First-principles data

At the r2SCAN+rVV10 level, tetragonal As3 Cd4 Cs1 in P4/mmm, no. 123 (calculated at 300 K) shows a frequency below which phonons contribute 50% of κL in 100 nm grains of 37 1/cm and a frequency below which phonons contribute 90% of κL in 100 nm grains of 85 1/cm.

At the r2SCAN+rVV10 level, trigonal Mo1 S2 Se2 W1 in P3m1, no. 156 (calculated at 300 K) shows a frequency below which phonons contribute 50% of κL in 100 nm grains of 103 1/cm and a frequency below which phonons contribute 90% of κL in 100 nm grains of 158 1/cm.

At the r2SCAN+rVV10 level, monoclinic S4 Se1 Te2 Y4 in C2/m, no. 12 (calculated at 300 K) shows a frequency below which phonons contribute 50% of κL in 100 nm grains of 65 1/cm and a frequency below which phonons contribute 90% of κL in 100 nm grains of 255 1/cm.

According to r2SCAN+rVV10, wurtzite AlSb in P63mc, no. 186 (calculated at 600 K) has a frequency below which phonons contribute 50% of κL in 100 nm grains of 72 1/cm and a frequency below which phonons contribute 90% of κL in 100 nm grains of 115 1/cm.

At the r²SCAN level, orthorhombic O3 Rh1 Tb1 in Pnma, no. 62 (calculated at 300 K) shows a frequency below which phonons contribute 50% of κL in 100 nm grains of 91 1/cm and a frequency below which phonons contribute 90% of κL in 100 nm grains of 345 1/cm.

At the r2SCAN+U level, triclinic Ba1 Co1 O7 P2 in P-1, no. 2 (calculated at 300 K) shows a frequency below which phonons contribute 50% of κL in 100 nm grains of 56 1/cm and a frequency below which phonons contribute 90% of κL in 100 nm grains of 203 1/cm.

According to r2SCAN+U, tetragonal Cr8 Fe3 Mg1 O16 in P-4m2, no. 115 (calculated at 300 K) has a frequency below which phonons contribute 50% of κL in 100 nm grains of 93 1/cm and a frequency below which phonons contribute 90% of κL in 100 nm grains of 267 1/cm.

At the r²SCAN level, orthorhombic S3 Sr2 Zn1 in Pnma, no. 62 (calculated at 300 K) shows a frequency below which phonons contribute 50% of κL in 100 nm grains of 60 1/cm and a frequency below which phonons contribute 90% of κL in 100 nm grains of 138 1/cm.

According to r2SCAN+rVV10, cubic As2 Ca4 Se1 in Fd-3m, no. 227 (calculated at 600 K) has a frequency below which phonons contribute 50% of κL in 100 nm grains of 48 1/cm and a frequency below which phonons contribute 90% of κL in 100 nm grains of 122 1/cm.

At the r²SCAN level, rhombohedral H2 Hf1 S1 in R3m, no. 160 (calculated at 600 K) shows a frequency below which phonons contribute 50% of κL in 100 nm grains of 105 1/cm and a frequency below which phonons contribute 90% of κL in 100 nm grains of 184 1/cm.

According to r2SCAN+U, tetragonal As1 Ni1 O4 in I41md, no. 109 (calculated at 300 K) has a frequency below which phonons contribute 50% of κL in 100 nm grains of 153 1/cm and a frequency below which phonons contribute 90% of κL in 100 nm grains of 363 1/cm.

At the r²SCAN level, orthorhombic Co1 Ga1 Mn2 in Imm2, no. 44 (calculated at 300 K) shows a frequency below which phonons contribute 50% of κL in 100 nm grains of 130 1/cm and a frequency below which phonons contribute 90% of κL in 100 nm grains of 210 1/cm.